Er1 Li1 O2 in I41/amd, no. 141 by r2SCAN => ΔHf -3.2 eV per atom
Co1 Hg1 S2 in R3m, no. 160 by r2SCAN => total magnetic moment per atom 0.0 Bohr magnetons per atom
Na3Mg3Hf7TaN14 in R3 by PBEsol => incompressibility 192 GPa
(10-11) Co3 Ru1 surface in P-6m2, no. 187 by r2SCAN => surface formation energy 2.4 J m-2
Ba1 Mo1 O3 in P4/mmm, no. 123 by r2SCAN+U => incompressibility 173 GPa
Mn7 Nb3 V2 in R3m, no. 160, double counting: fixed, bands: r2scan, kelvin: 600 by r2SCAN+DMFT at 600 K with a fixed double counting => magnetic-ion character at the poorer band edge in DMFT, set to 0 if gapless or if a wide band determines the gap 0.00 %
RaAg2Au4 in P-1 by r2SCAN => volume 23 A^3/atom
S1 Se2 Zr1 in P21/m, no. 11 by HSE06 => theoretical bandgap 1.3 eV
HgAs2S4 in P21/c by r2SCAN (remark: the crystal is unstable) => energy released on O2 uptake 3.73 eV per molecule
Be4MnO5 in P21 by r2SCAN+U => total magnetic moment per atom 0.0 Bohr magnetons per atom
Fe1 Hf1 Mg1 O6 V1 in R3, no. 146 by r2SCAN+U => ΔHf -2.8 eV per atom
Fe1 Ge1 H1 Y1 in P4/nmm, no. 129 by r2SCAN => theoretical density 6.18 g/cm^3, E_compound − E_competing phases -18 meV atom⁻¹, atomization energy per atom 4.38 eV per atom, density of states at the Fermi energy 0.07 per eV per atom
N3 Ti2 Zr1 in Immm, no. 71 by r2SCAN => volume 10 A^3/atom
Ca1 Fe2 Na1 Te4 in P2/m, no. 10 by r2SCAN => modulus of rigidity 22 GPa, Young's modulus E 57 GPa
Fe2MoO6 in Pbcn by r2SCAN+U (remark: not an altermagnet, but too close in energy to one to be ranked) => spin polarisation of the current along its most favourable direction 0.00 %, largest altermagnetic band splitting 0.00 eV, average altermagnetic (AM) splitting of opposite-spin bands 0.000 eV
(001) Ni5 O19 Sr10 surface in Immm, no. 71 by r2SCAN => surface formation energy 0.6 J m-2
(11-21) β-Nb2C surface by r2SCAN => vacuum work function 4.3 eV
ZrMn2FeIr4Ga2 in P4/mmm by r2SCAN => theoretical density 13.44 g/cm^3, E_compound − E_competing phases 126 meV atom⁻¹, atomization energy per atom 5.55 eV per atom, density of states at the Fermi energy 0.36 per eV per atom
Ni2 Sc4 Tl5 in P2/m, no. 10 by PBEsol+DMFT at 600 K with a fixed double counting, paramagnetic => band gap of the paramagnetic state from DMFT 0.0 eV, DFT+DMFT mass enhancement factor 1.00, DMFT Sommerfeld coefficient per mole of formula units 15.4 mJ/(mol K²), maximum root-mean-square z component of the instantaneous local moment in DMFT 1.01 Bohr magnetons, largest long-time local moment (z component, paramagnetic DMFT) 0.00 Bohr magnetons
H1 Mo3 O6 in P21/c, no. 14 by r2SCAN => theoretical density 6.30 g/cm^3, E_compound − E_competing phases 49 meV atom⁻¹, atomization energy per atom 5.48 eV per atom, density of states at the Fermi energy 0.20 per eV per atom
Ag1 Al1 Sr1 in P-6m2, no. 187 by r2SCAN => ΔHf -0.2 eV per atom
Ag1 Na1 Pd1 Se2 in Cmc21, no. 36 by r2SCAN+rVV10 => modulus of rigidity 16 GPa, Young's modulus E 43 GPa
Ge3 Ta2 Zr1 in P21/c, no. 14 by r2SCAN => ΔHf -0.5 eV per atom
Sc2 Te3 in P21/m, no. 11 by r2SCAN+rVV10 => ΔHf -1.4 eV per atom